Simulation summary

Within r2SCAN+rVV10, the band of the Si-N stretch of NH2 bonded to Si (mixed with the motion of the slab's own bonds; one mode per cell) at the reacting site before the step N-H* + SiMe3(NMe2) → N-SiMe3* + HNMe2 on α-cristobalite SiO2(101) surface with 4.9 NH2/nm² (1.6 nm² cell) (remark: such values missed their lab check in r2SCAN+rVV10; one of several forms of this termination) is found to have a harmonic frequency ω of 887 cm-1 and a ν̃_harm with H replaced by ²H of 840 cm-1.